freestanding ZrO₂ membrane with (110) faces and 8 cation layers, derived from the cubic Fm-3m polymorph, each surface carrying 3 added H₂O per 36 Å² | r2SCAN+rVV10 (remark: not checked against measurements; the film left that phase as it relaxed, and what it became depends on the search; some molecules are loosely bound and turn easily; sensitive to the arrangement of H) | mean bond length of OH bound to 3 cations (at the face with the lower vacuum level): 2.28 Å | mean Bader charge of OH bound to 3 cations (at the face with the lower vacuum level): -0.69 e | mean bond length of H2O bound to 1 cation (at the face with the lower vacuum level): 2.25 Å | mean Bader charge of H2O bound to 1 cation (at the face with the lower vacuum level): -0.02 e